{"compound": "Zr5C3N2(10-110) surface", "space_group": "#166", "method": "BEEF-vdW, on RPBE's structures", "ΔE_ads of H* (DFT, BEEF-vdW) [eV]": -0.21, "ΔE_ads of N* (DFT, BEEF-vdW) [eV]": -0.33, "BEEF-vdW adsorption energy difference (H minus N) [eV]": 0.12}
{"compound": "YAg4Sn3Te8(01-12) surface", "space_group": "#166", "system": "slab: large", "method": "BEEF-vdW, on RPBE's structures", "ΔE_ads of H* (DFT, BEEF-vdW) [eV]": 0.53, "BEEF-vdW-computed energy of adsorption for CO [eV]": -0.51, "BEEF-vdW adsorption energy difference E_ads(H) − E_ads(CO) [eV]": 1.03}
{"compound": "Ni3InN", "space_group": "Pm-3m", "system": "(100) surface, slab: large", "method": "BEEF-vdW, on RPBE's structures", "ΔE_ads of H* (DFT, BEEF-vdW) [eV]": -0.20}
{"compound": "CuZr8N8S5", "space_group": "P2/m", "system": "(001) surface, slab: large", "method": "BEEF-vdW, on RPBE's structures", "ΔE_ads of H* (DFT, BEEF-vdW) [eV]": -0.20, "BEEF-vdW-computed energy of adsorption for OH [eV]": 0.75, "BEEF-vdW adsorption energy difference E_ads(H) − E_ads(OH) [eV]": -0.95}